First-principles data

crystal  symmetry  system  functional  remark  result
ZnBe15Se16  C2/m  -  DFT-r2SCAN  -  atomic volume 16 A^3/atom
BPH  Cm  -  DFT-r2SCAN  -  formation energy -0.3 eV per atom
AlWO3(OH)3  P6_3  -  DFT-HSE06  -  calculated smallest direct gap 5.38 eV
In2VO4(AsO4)  Pmma  -  DFT-r2SCAN  -  shear elastic modulus 45 GPa; E 116 GPa
Rb2Ni9In2Sn5  P-3m1  -  r2SCAN+rVV10  the magnetic order is undecided  max. atomic moment 0.15 μ_B; saturation magnetic polarisation J_s 0.02 T; absolute spin polarisation at the Fermi level 36 %; energy change from FM to the most stable non-FM ordering 1 meV per magnetic atom
Rb2Os2O9  C2/m  -  DFT-r2SCAN  -  atomic volume 18 A^3/atom
rocksalt ytterbium monosulfide  Fm-3m  -  r2SCAN+rVV10  -  magnetization M 0.0 μ_B/atom
CaBi2O4(100)  C2/m  -  r2SCAN+U  -  ionization potential 4.8 eV
Bi11Sc12SbO36  P1  -  DFT-r2SCAN  -  magnetization M 0.0 μ_B/atom
CaYAlTiO6  Pc  -  DFT-r2SCAN  -  density 4.68 g/cm^3; cohesive energy per atom 6.69 eV per atom
ScMgPd2  Fm-3m  -  DFT-r2SCAN  -  magnetization M 0.0 μ_B/atom
BaSrSn2Se3S  P21  Sb on Se's site  r2SCAN, against HSE06's band edges  -  acceptor CTL w.r.t. VBM 0.67 eV; depth of the defect's deepest level from the nearer band edge 0.67 eV
Mg3In2Sn3As8(221)  P-42m  -  r2SCAN+rVV10  perhaps lowered by a distortion  surface energy σ 0.8 J/m^2
Ta4GeC3  P6_3/mmc  -  DFT-PBEsol  -  shear elastic modulus 142 GPa; E 362 GPa
LiGdMg14Se16  I4/mmm  -  DFT-r2SCAN  the magnetic order is undecided  max. atomic moment 0.89 μ_B; saturation magnetic polarisation J_s 0.02 T
Co2Ir5Ge(100)  Amm2  slab: large  RPBE  -  RPBE ΔE_ads(*N) -0.75 eV; RPBE ΔE_ads(*O) 0.07 eV; difference in energy of adsorption (N minus O) at the GGA-RPBE level -0.82 eV
Th2CuAl(001)  Amm2  -  DFT-r2SCAN  -  surface energy σ 1.0 J/m^2
CuIn3Se5  Pm  -  r2SCAN+rVV10  -  magnetization M 0.0 μ_B/atom
Hf9Ta7N24(111)  P-1  -  DFT-r2SCAN  -  ionization potential 5.7 eV
Pt3Bi4  P-3m1  -  r2SCAN+D4  -  shear elastic modulus 22.8 GPa; E 62.5 GPa
LiCuMgSiSe4  I-4  -  DFT-HSE06  -  calculated smallest direct gap 2.69 eV
rubidium dititanate  P-43m  -  DD-r2SCANH with spin-orbit coupling  -  energy by which the lowest direct gap exceeds the band gap with the DD-r2SCANH functional 0.13 eV
TiP2O6F2  P-3m1  -  r2SCAN+D4  -  density 2.90 g/cm^3; signed distance to the hull of all other phases (positive above) -26 meV atom⁻¹
Zr2N2Te  P-3m1  -  DFT-r2SCAN  -  magnetization M 0.0 μ_B/atom